Calculated properties

Calculations on an In atom (bonded to 5 O at 2.06 to 2.26 Å) in amorphous InGaZnO4 of low density (5.24 g/cm³) (defect-free, quenched sample 1) with HSE06 on r²SCAN geometries (remark: such values missed their lab check, which had only other elements; a learned potential made the glass) yield a quadrupole coupling C_Q of ¹¹⁵In of 273 MHz.